First-principles data

Crystal	Space group	Theory	Remark	Energy of formation [eV/atom]
tetragonal Ag6Al	I4/mmm	DFT-r2SCAN	-	-0.02
MgHN	Ama2	LAK	doubtful: it includes the strain energy of another functional's geometry	-0.76
monoclinic Ti10B5CSi4	Pm	r²SCAN+D3(BJ)-ATM	doubtful: it includes the strain energy of another functional's geometry	-0.59
hexagonal Ba4Rh2AuZn	P-6m2	DFT-r2SCAN	-	-0.39